| Crystal | Symmetry | Case | Functional | Maximum local spin moment [μB] |
|---|---|---|---|---|
| Na4SnO3 | P1 | neutral Na vacancy (site 4 of 4), 32-atom cell | MS2 | 0.076 |